First-principles data

rSCAN gives SnSi7 (space group Cm) (remark: doubtful: it includes the strain energy of another functional's geometry) a formation energy per atom of 0.10 eV/atom.
DFT (PBE) gives monoclinic CeCo4Si4Y (space group C2/m) ((001)-plane biaxial strain: -2%) a strain energy E_s of 11.12 meV/atom and an average in-plane stress (σ_xx + σ_yy)/2 (tensile > 0) of -6.103 GPa.